Crystal & System & Theory & Remark & IR intensity per cell from the dynamic dipole normal to the surface [km/mol] \\
\hline
clean Mo(110) & band of the symmetric Mo-Si stretch of SiH bonded to three Mo (2 modes per cell) at the reacting site after the step Si2H6 → SiH3* + SiH3*, simulation cell of 1.1 nm² & r2SCAN+rVV10 & not checked against measurements; the product may have lower forms & 5.9 \\
GaN(10-10) passivated with one NH2 group on every outermost Ga and one H atom on every outermost N & band of the N-H stretch of weakly hydrogen-bonded NH bonded to three Ga (one mode per cell) at the reacting site after the step N-H* + HfCl4 → N-HfCl3* + HCl, simulation cell of 1.0 nm² & rev-vdW-DF2 & not checked against measurements; the product may have lower forms & 30 \\